* purple bronze TlMo6O17(10-11) surface, TlO2 termination above Mo and, on the other side, Mo termination above O: r2SCAN meta-GGA average surface formation energy 0.87 J/m2, isotropic part of the mean tensile surface stress 0.3 N/m